Crystal	Space group	System	Functional	Remark	E_f [eV atom⁻¹]
SSb2SeTe	Pm, #6	-	r2SCAN+D3(BJ)	doubtful: it includes the strain energy of another functional's geometry	-0.2
MgZn3O4	Cm	-	SevenNet-0 (machine-learned potential)	-	-1.8
Ge2Ni3Ru5Si2	Pm, #6	-	MACE-MPA-0 (machine-learned potential)	-	-0.3
HfSe2Te2Ti	P2/m, #10	two-dimensional crystal, 1L nanosheet	r2SCAN+rVV10	doubtful: it includes the strain energy of another functional's geometry	-1.1
B2InSb3	Imm2, #44	-	PET-OMAD-S (machine-learned potential)	-	0.3
Al5As2P3	Imm2, #44	-	DFT (PBE)	doubtful: it includes the strain energy of another functional's geometry	-0.6
C6Si5Sn	P3m1, #156	-	PBE+D3(BJ)	doubtful: it includes the strain energy of another functional's geometry	0.0
Ag2NiSn	P4/nmm, #129	-	DFT-LDA	doubtful: it includes the strain energy of another functional's geometry	0.0
Cd2Mg7Te10Zn	Pm, #6	-	SevenNet-l3i5 (machine-learned potential)	-	-0.8
LiNaNbO6Ta	R3, #146	-	DFT (PBEsol)	-	-2.7
AsAuCu2S2Se2	Cmm2, #35	-	DFT-LDA	doubtful: it includes the strain energy of another functional's geometry	-0.1
Co4CuFe3Mn4Ni4	I4mm, #107	-	DFT (PBEsol)	doubtful: it includes the strain energy of another functional's geometry	0.1